LDA predicts that intermetallic Nb5Mo4 (P-3m1) has an average DOS within approximately ±0.2 eV of the Fermi level of 0.628 states/eV per atom.
HISS gives intermetallic Ti2Rh3Cu (P-3m1) a calculated VBM–CBM gap of 0.00 eV.
PBEsol gives intermetallic SrHgPb (P63mc) an atomic volume of 29.4 Å^3/atom.
rMS-RPBEl gives a (100) slab of germanium (P43212) (14.8 Å film, hydrogen-capped) (remark: doubtful: it includes the strain energy of another functional's geometry) a surface formation energy with respect to the bulk and H2 molecules of 0.430 J m-2.